Calculated properties

RPBE harmonic vibrations run on Rh-on-Ir(111) slab (strain −2%, temperature 180 °C) finished: vibrational frequency of the C–O stretch of CO on the atop site = 2027 cm^-1
RPBE harmonic vibrations run on Cu3Pt/Cu(111), 150 °C finished: vibrational frequency of the C–O stretch of CO on the atop site = 2048 cm^-1